DFT results

compound, symmetry, system, functional, remark, result
"HfO2(-111) (monoclinic, fluorinated surface, 18.3 F/nm²)", -, "reaction Hf* + 4 F* + 4 HCOOH(g) → Hf vacancy + Hf(HCOO)4(g) + 4 HF(g) at a top Hf atom (originally bonded to 6 F; already out on the surface, 6.3 Å from its lattice site), rebuilt surface geometry, in-plane cell area 1.31 nm²", r2SCAN+rVV10, "this method missed its lab check on which materials etch; the last uptake includes an O atom's return to its site; the surface has many rebuilt forms, and lower ones may exist; the surface is metastable, as it has a lower form", energy of the overall reaction per atom removed 3.18 eV
wurtzite ZnO, P63mc, "Ga on Zn's site next to a vacancy of O, net spin 1 μB at charge +2 and 0 μB at charge +1", DD-r2SCAN, one charge is never the lowest (negative U); the pair isn't bound at some charges; such values missed their lab check, emission FWHM at 0 K for electron capture in charge state +2 0.36 eV
low-cristobalite SiO2(101) (single-silanol coverage: 4.9 nm⁻²), -, "band of the Si-O stretch of OH bonded to Si (mixed with the bend of OH bonded to Si; motion of the slab's own bonds; 5 modes per cell) at the reacting site before the step O-H* + Hf(NEtMe)4 → O-Hf(NEtMe)3* + HNEtMe, cell area 1.6 nm²", DFT (PBEsol), -, mean length of the bonds involved in the stretch 1.641 Å
the transition state of the gas-phase protolysis BCl2OH + H2O → BCl(OH)2 + HCl, -, singlet path, ωB97X-D3(BJ), -, forming H–Cl bond length 1.63 Å; Mayer bond index for the forming H-Cl bond 0.46
polar Pca2₁ Hf0.5Zr0.5O2 containing Sr on 6.25% of cation sites together with compensating O-site vacancies on 3.12% of O sites, -, "ε = -2% (biaxial), (001) film, Hf15Zr15Sr2O62 SQS supercell, uniform P reversal, oxygen moving across the cation planes via a Pbcm structure", r2SCAN+rVV10, not checked against measurements, "polarisation switching barrier 118.1 meV per formula unit; energy of the polarization-reversed state with respect to the starting state, for a fixed dopant arrangement 0.2 meV per formula unit; c-axis spontaneous polarization, half the polarization change on switching 60.7 μC/cm²"
Zr diffusion along the coincidence interface of Mo(110) with Ti-terminated TiN(111), -, "14:13 coincidence cell, rotation angle 0.8°, TiN strained by 0.2% and -2.7%", RPBE, the same calculation in r2SCAN missed its lab check; an idealized interface, "relative energy of substitutional Zr, referenced to the most stable Zr state there 0.00 eV; energy of the Zr_Mo–V_Mo pair relative to the most stable Zr state there 2.18 eV"
bare Mo(211), -, 0.97 nm² cell, rev-vdW-DF2//r2SCAN+rVV10, r2SCAN+rVV10's magnetism here may be an artefact, E_vac − E_F 4.35 eV
bromellite (beryllium monoxide), -, "B substituting for Be, total magnetic moment 0 μB for q = +1 and 1 μB for q = 0", r2SCAN meta-GGA, one charge is never the lowest (negative U); one vibration describes it poorly; from an extrapolated curve; such values missed their lab check, mean number of phonons emitted (Huang–Rhys factor) on relaxing in charge state 0 from the charge +1 geometry 44
Li migration along the fcc Rh Σ11 (113)[1-10] symmetric tilt GB, -, -, RPBE, the same calculation in r2SCAN missed its lab check, migration energy of the substitutional lithium–rhodium vacancy complex along [1-10] 0.99 eV; migration energy of the substitutional lithium–rhodium vacancy complex along [33-2] 1.66 eV; Li interstitial(cy) migration barrier along [1-10] 1.88 eV; Li interstitial(cy) migration barrier along [33-2] 1.96 eV
fully strained Al0.25Ga0.75N epilayer on GaN(0001), -, Al atom (bonded to 3 N at 1.81 Å; 2.4 Å from the defect's centre; 3.4 Å into the Al0.25Ga0.75N from the interface at the N face (000-1) of GaN) at an N vacancy (charge +3; 4.1 Å into the Al0.25Ga0.75N from the interface at the N face (000-1) of GaN) in a stack, PBEsol ΔSCF on HSE06 geometries, atoms' shifts narrowly missed their lab check; one small model of the interface; the alloy is an ordered stand-in; a final state kept from drawing electrons into an empty level; the frozen core made Al's shifts 12% off in test molecules, XPS binding-energy shift of Al 2p from the same atom's defect-free value 1.59 eV; ΔE_B^initial(Al 2p) vs. the same atom without the defect 1.69 eV; final-state (screening) contribution to the Al 2p binding energy shift relative to the same atom in the defect-free structure -0.10 eV
gas-phase dissociative ionization e⁻ + PtMe3(NH2) → PtMe2(NH2) + CH3⁺ + 2 e⁻, -, -, PBE0-D3(BJ)//ωB97X-D3(BJ), not checked against measurements, thermochemical threshold at 0 K 11.92 eV
diffusion of the interstitial F along the (112)[1-10] symmetric tilt grain boundary in C11b MoSi2, -, -, RPBE, not checked against measurements; some host atoms leave their sites in the lowest form; not relaxed in its magnetic state, defect formation energy at the boundary minus that of the same defect in bulk MoSi2 -3.01 eV
reaction HfCp2N* → HfCp2* + N* on Hf/N-terminated HfN(100), -, -, RPBE//rev-vdW-DF2, "an adsorbate's ring lies on the surface, and has nearly left its metal; the barrier may be far too high, as the path may not begin at the reactant's lowest pose", activation energy (E_a) relative to the adsorbed reactant state 2.54 eV
aqueous In–P oxidation reaction between H2O2 and the In(OH)2(H2O)–PH2 molecular cluster model of InP, -, "stepwise oxidation, etchant concentration 1 mol/L, no extra explicit H2O", r2SCAN-D4/SMD//B3LYP-D4, "this method missed its lab check; the change with temperature is unreliable; B3LYP-D4 and ωB97M-V disagree, so the saddle may be misplaced; the metal has fewer neighbors than in many solids, so may react far more easily than its film; the metal may hold too few waters; ωB97M-V's barriers on metals are below measured ones", base-10 logarithm of the per-bond Eyring rate in s⁻¹ at 80 °C and an etchant concentration of 1 mol L⁻¹ -1.3
4H-SiC, P63mc, "Pd on Si's site, 4H polytype, hexagonal (h) Si site, charge -1, 3 unpaired electrons", PBEsol (partly with r2SCAN force constants) + T-matrix, "not checked against measurements; the defect's scattering is probably a little low; a charged defect's resonance can depend on the cell's size; leaves out scattering by the defect's spin or reorientation; from a small supercell, whose images affect the defect strongly", "frequency of the lowest phonon-scattering resonance, sharp or broad, determined from scattering phase shifts 3.7 THz"
an N dangling bond (backed by three Ga) with O in place of the N near the interface of Si3N4 on the polar faces of GaN, -, "1.0 Å into the GaN from interface 2, the N face, (000-1), of GaN against Si3N4", HSE06 hybrid DFT, one site in one model; the defect moves or rebonds away from this site; not checked against measurements, passivation reaction energy (negative if exothermic) exchanging atoms with O2 molecules and N2 molecules at a Fermi level at mid-gap of GaN -3.60 eV